EAM (force field) predicts that the (11-20) surface of Ni-Cu-Al compound NiCu4Al2 in R3m, No. 160 (5.3 Å film) has a surface energy σ of 1.56 J m⁻².
PET-MAD-S 1.6+D3(BJ) (machine-learned potential) gives CdZn2SSe2 in I-4m2, No. 119 a C44 of 30.79 GPa, a Poisson's ratio (Voigt–Reuss–Hill average) of 0.332, a longitudinal acoustic velocity (polycrystalline average) of 4.262 km s⁻¹, a polycrystalline shear wave velocity of 2.139 km s⁻¹ and a Debye temperature from elastic constants of 250.9 K.
r2SCAN+SOC gives the (100) surface of BaAg4Sb2 (barium silver antimonide) in P42/mnm, No. 136 (4.2 Å film) an electronic density of states near the Fermi level (within about 0.2 eV) of 0.251 states/eV per atom.
DFT-PBEsol predicts that the (101) surface of YCu4Zn2 in I4/mmm (3.9 Å film) has a surface energy σ of 1.64 J m⁻².
PBEsol+DMFT predicts that PrRh3B2 (praseodymium rhodium boride) in P6/mmm, No. 191 has a largest persistent d-electron local moment in the paramagnet of 0.053 μB, a maximum instantaneous local moment of a d shell of 1.244 μB and a quasiparticle mass enhancement factor m*/m_b of 1.053.
DFT-PBEsol gives a (11-20) film of Zr4GeC2As (about 8 Å thick, with Sc for the outermost Zr) a mean nearest-neighbour distance of 2.309 Å, a vertical distance between the top and bottom atoms of 7.261 Å and a nearest-neighbour distance from a substitution site to the rest of the slab of 2.148 Å.
DFT-HSE06 predicts that the (110) surface of V-Pt-Pd compound VPt4Pd2 in C2/m, No. 12 (3.5 Å film) (remark: doubtful: it includes the strain energy of another functional's geometry) has a surface energy σ of 1.83 J m⁻².
AM05 predicts that CoNi3Mn4 in Im-3m (remark: doubtful: it includes the strain energy of another functional's geometry) has an enthalpy of mixing ΔH_mix from the Pm-3m end members NiMn and CoMn of -1.549 meV atom⁻¹.
PET-OMat-S (machine-learned potential) predicts that the (010) surface of V2TiMoO8 in Cmm2 (9.9 Å film) has a surface energy σ of 0.62 J m⁻².
SCAN+rVV10 gives the (100) surface of CdHg4Se4Te in I-4m2, No. 119 (4.4 Å film) an electron affinity χ of 4.17 eV.
DFT-PBEsol gives the Ni-Pd-Al-Ga compound Ni8Pd2AlGa5 in I4/mmm, No. 139 a formation enthalpy of -0.44 eV per atom.
DFT-HSE06 predicts that Co_Si (site 3 of 7) in Ge5Si7 in Pmm2, No. 25 (1 in 28) has a total spin magnetic moment of the cell of 1 μB and a highest spin moment of any atom of 2.012 μB.
vdW-DF2 predicts that Ge_Al (next to 2 Co and 6 Fe) in Fe-Co-Al compound FeCoAl2 in Pmma, No. 51 (1 in 16) (remark: doubtful) has an electronic density of states near the Fermi level (within about 0.4 eV) of 0.651 states/eV per atom and a spin polarisation near the Fermi level of -18.25 %.
DFT-r2SCAN predicts that O_i^0 in Ba2CuO2F2 in I4/mmm, No. 139 (35-atom cell, from the pure elements) has a ΔE_f of 0.24 eV.
HISS predicts that W_Sc (site 2 of 2) in Sc6As5Te in C2/m, No. 12 (1 in 18) has an electronic density of states near the Fermi level (within about 0.4 eV) of 0.169 states/eV per atom.
optB88-vdW predicts that the (11-20) surface of CsYCdBr6 (cesium yttrium cadmium bromide) in P312, No. 149 (14.3 Å film) has a VBM depth below vacuum of 7.00 eV.
r2SCAN+rVV10 predicts that the (100) surface of Zr2Sn in P4/nmm (10.2 Å film) has an electronic density of states near the Fermi level (within about 0.2 eV) of 1.196 states/eV per atom.
DFT (LDA) predicts that the (10-10) surface of Y-Pd-In-Al compound Y3PdIn2Al3 in P-62m, No. 189 (12.3 Å film) has an electron work function of 3.25 eV.
N12 gives the (010) surface of Co-Ga-Al compound Co6Ga5Al in Cmmm, No. 65 (18.1 Å film) a calculated E_g of 0.00 eV.
SOGGA predicts that the (100) surface of V-Mo-Ru compound VMoRu in P4/nmm, No. 129 (12.1 Å film) has a calculated E_g of 0.00 eV.
HSE06+D3(BJ) gives HfTaSe2Te2 in P-1, No. 2 an electronic density of states near the Fermi level (within about 0.4 eV) of 0.368 states/eV per atom.
DFT-r2SCAN predicts that the (110) surface of Nb2VAu in P4/mmm (4.6 Å film) has a mean nearest-neighbour distance of 2.537 Å, a film thickness (nucleus to nucleus) of 2.358 Å and a separation of the closest pair of atoms of 2.438 Å.
optB88-vdW gives 2H-niobium(IV) telluride an electronic density of states near the Fermi level (within about 0.4 eV) of 0.789 states/eV per atom.
r2SCAN+D3(BJ) predicts that 4Hb-tantalum(IV) selenide has an electronic density of states near the Fermi level (within about 0.4 eV) of 0.526 states/eV per atom.